Calculations on ordered In0.25Ga0.25Al0.5Sb0.25As0.75 [Pm] with GGA-PBEsol yield a volume of 25.6 Å3/atom.